First-principles data

Calculations on C21H17NO (space group P21) with r2SCAN+rVV10 yield an electron mass (along b) of 2.0 m_e and an electron mass (along a) of 18 m_e.